Simulation summary

TiN(001)/a-ZrO2/TiN(001) (+5.2 O/nm²), Zr atom (bonded to 7 O at 2.06 to 2.34 Å and 1 N at 2.64 Å; 2.5 Å into the amorphous ZrO2 from the electrode's outer plane) in a stack | r2SCAN ΔSCF (remark: atoms' shifts narrowly missed their lab check; one small model of the interface; the oxide's binding energies are probably too high) | Zr 3d BE shift vs. ZrF4(g) (solid from EF, gas from E_vac) -9.27 eV